Calculated properties

Ca2CuRhO6 (P21/c) by r2SCAN meta-GGA -> net magnetic moment μ 0.4 μ_B/atom
Ce3Th2PaN6 (C2/m) by r2SCAN meta-GGA -> net magnetic moment μ 0.0 μ_B/atom
Ta2SeS3 (P-6m2) by r²SCAN+rVV10 -> net magnetic moment μ 0.2 μ_B/atom
W2Co (I4/mcm) by r2SCAN meta-GGA -> net magnetic moment μ 0.0 μ_B/atom